DFT results

r2SCAN run on SrLaGaO4 in I4mm, self-trapped electron (remark: no self-trapped carrier was found) finished: trapping energy = 0.00 eV
r2SCAN run on minium (Pb₃O₄), self-localized electron (remark: no self-trapped carrier was found) finished: trapping energy = 0.00 eV